{"compound": "TaNbC", "space_group": "P3m1", "system": "neutral C vacancy, 27-atom cell, from the pure elements", "method": "DFT (PBEsol)", "defect formation energy [eV]": 3.0}
{"compound": "Chevrel-phase LaMo6S8", "system": "neutral La interstitial, 30-atom supercell, referenced to the pure elements", "method": "SevenNet-l3i5 (machine-learned potential)", "defect formation energy [eV]": -0.6}
{"compound": "trigonal WMoS3Se", "space_group": "P3m1", "system": "neutral antisite Se on the S sublattice (site 3 of 3), 24-atom supercell, referenced to the pure elements", "method": "PET-OMAD-S (machine-learned potential)", "remark": "doubtful: it includes the strain energy of another functional's geometry", "defect formation energy [eV]": 0.4}
{"compound": "tetragonal BaIn4Si3", "space_group": "P4/mmm", "system": "neutral Si vacancy (5-fold site), 32-atom supercell, referenced to the pure elements", "method": "PET-MAD-S 1.6 (machine-learned potential)", "remark": "doubtful: it relaxed to a cell whose proportions differ from the given one's by over 8%", "defect formation energy [eV]": -0.5}